Simulation summary

MACE-MPA-0 (machine-learned potential) run on VRuPtAu (space group Pmmm) finished: lowest zone-center optical phonon frequency (negative if imaginary) = 57.51 cm^-1
PBEsol run on CoAlO₃ (space group R-3), lattice fixed to that of TiAlO₃ finished: lowest zone-center optical phonon frequency (negative if imaginary) = 253.1 cm^-1
r2SCAN run on In₄Ga₂P₃As₃ (space group Pmm2) finished: lowest zone-center optical phonon frequency (negative if imaginary) = 44.05 cm^-1, directionally averaged lattice thermal conductivity κL at 300 K = 17.47 W/mK, Tr(κL)/3 at 300 K with zero isotopic mass variance = 17.59 W/mK
r2SCAN run on HfSi₂GeO₈ (space group Cmmm) finished: lowest zone-center optical phonon frequency (negative if imaginary) = 85.34 cm^-1, directionally averaged lattice thermal conductivity κL at 300 K = 13.15 W/mK, Tr(κL)/3 at 300 K with zero isotopic mass variance = 13.30 W/mK
EAM (force field) run on CoNi₃Ag₂ (space group P2/m), lattice fixed to that of CoNi₃Cu₂ finished: lowest zone-center optical phonon frequency (negative if imaginary) = 79.62 cm^-1
PBEsol run on CsNaSeF₆ (space group P312), +1% (0001) biaxial strain finished: lowest zone-center optical phonon frequency (negative if imaginary) = 48.57 cm^-1, average ε∞ = 2.136, directionally averaged long-wavelength refractive index = 1.461, birefringence n∥ − n⊥ relative to the optic axis = -0.006
PBEsol run on NbMnRuIr (space group F-43m), +1% (111) biaxial strain finished: lowest zone-center optical phonon frequency (negative if imaginary) = 169.3 cm^-1
r2SCAN run on Hf6PtAl2 (space group P-62m), -3% biaxial strain in the (11-20) plane finished: lowest zone-center optical phonon frequency (negative if imaginary) = 81.29 cm^-1
HSE06 run on Y₂IrCuC (space group P4/mmm) finished: lowest zone-center optical phonon frequency (negative if imaginary) = 33.18 cm^-1
PBEsol run on Rb2Li2SiO4 (space group C2/m) finished: lowest zone-center optical phonon frequency (negative if imaginary) = -221.6 cm^-1, average ε∞ = 3.491, directionally averaged long-wavelength refractive index = 1.868
HSE06 run on BaOsO3 (space group Pm-3m), at 4 GPa finished: lowest zone-center optical phonon frequency (negative if imaginary) = 132.2 cm^-1
HISS run on NaZnCl₃ (space group R-3) finished: lowest zone-center optical phonon frequency (negative if imaginary) = 67.69 cm^-1
PBEsol run on Zn₄SSe₃ (space group P3m1), at a pressure of 3 GPa finished: lowest zone-center optical phonon frequency (negative if imaginary) = 41.02 cm^-1
PET-OMat-S (machine-learned potential) run on CoPtNi (space group Imm2) finished: lowest zone-center optical phonon frequency (negative if imaginary) = 135.7 cm^-1
PBEsol run on YSbO₃ (space group R3m) finished: lowest zone-center optical phonon frequency (negative if imaginary) = 132.8 cm^-1, average ε∞ = 4.055, directionally averaged long-wavelength refractive index = 2.014, birefringence n∥ − n⊥ relative to the optic axis = -0.080
SevenNet-0 (machine-learned potential) run on YTaN2O (space group Ima2) finished: lowest zone-center optical phonon frequency (negative if imaginary) = 41.41 cm^-1
r2SCAN run on InGa₄P₂As₃ (space group R3m), +2.4% (0001) biaxial strain finished: lowest zone-center optical phonon frequency (negative if imaginary) = 43.93 cm^-1
PBEsol run on NaLiSe (space group P42/mmc) finished: lowest zone-center optical phonon frequency (negative if imaginary) = 76.76 cm^-1, average ε∞ = 4.139, directionally averaged long-wavelength refractive index = 2.034, birefringence n∥ − n⊥ relative to the optic axis = 0.000
PBEsol run on In₄AlPSb₄ (space group R3m) finished: lowest zone-center optical phonon frequency (negative if imaginary) = 26.49 cm^-1
r2SCAN run on ferroelectric lithium tantalate (space group R3c), under uniaxial strain of +1.5% in the [0001] direction finished: lowest zone-center optical phonon frequency (negative if imaginary) = 145.5 cm^-1, directionally averaged lattice thermal conductivity κL at 300 K = 6.580 W/mK, 300 K lattice thermal conductivity (LTC) transverse to the c axis = 5.733 W/mK, Tr(κL)/3 at 300 K with zero isotopic mass variance = 6.591 W/mK [experimental value: unstrained LiTaO3 (R3c): thermal conductivity 4.4 W/(m K) (298 K), thermal conductivity 4.2 W/(m K) (single crystal)]
PET-MAD-S 1.6 (machine-learned potential) run on B₃AlP₂As₂ (space group R3m) finished: lowest zone-center optical phonon frequency (negative if imaginary) = 79.52 cm^-1
r2SCAN run on HfTi₂Pt₄Sb₄ (space group I-42m) finished: lowest zone-center optical phonon frequency (negative if imaginary) = 88.94 cm^-1, directionally averaged lattice thermal conductivity κL at 300 K = 9.589 W/mK, 300 K lattice thermal conductivity (LTC) transverse to the c axis = 9.572 W/mK, κL along the c axis at 300 K = 9.622 W/mK, Tr(κL)/3 at 300 K with zero isotopic mass variance = 9.668 W/mK
SOGGA11 run on NiAlP (space group F-43m) finished: lowest zone-center optical phonon frequency (negative if imaginary) = 217.6 cm^-1
PBEsol run on Sb₄GaPAs₄ (space group R3m), lattice fixed to that of In₄GaPAs₄ finished: lowest zone-center optical phonon frequency (negative if imaginary) = -35.02 cm^-1